First-principles data

When CoC₂O₄·4H₂O (space group #2) is calculated with DFT-HSE06, the calculated band gap is 4.32 eV.
When Br₆I₂Rb₃U (space group #12) is calculated with DFT-HSE06, the calculated band gap is 1.50 eV.